Simulation summary

r2SCAN on HSE06 geometries run on monoclinic ZrO2 (space group P21/c), Sc on Zr's site next to Y on Zr's site, charge -1, spin 1/2, about C1 symmetry, nucleus: Zr with 7 O at 2.06 to 2.29 Å, 4.88 Å from the atom with the most spin (remark: this charge is never the stable one; the isotropic part lacks core polarization; in a test radical the isotropic part was over 25% off the all-electron value) finished: axial ⁹¹Zr hyperfine coupling b (A∥ = a + 2b) = -0.63 MHz